Simulation summary

SiO₂ (amorphous, surface OH: 4.1 nm⁻²), band of the antisymmetric Si-O stretch of OH bonded to Si (mixed with the bend of OH bonded to Si; one mode per cell) at the reacting site before the step O-H* + HfCl4 → O-HfCl3* + HCl, 1.5 nm² supercell by r²SCAN+rVV10 (remark: such values missed their lab check in r2SCAN+rVV10; one small patch, and a learned potential made the glass) -> harmonic vibrational frequency 1034 cm-1